[DFT (LDA)] rhombohedral Zr3Si3N8 (space group R3, #146): computed band gap = 2.37 eV
[MACE-MPA-0 (machine-learned potential)] tetragonal NiRh4Fe5 (space group P4/m, #83) (remark: without LO-TO splitting): ω_max(Γ) = 234 cm⁻¹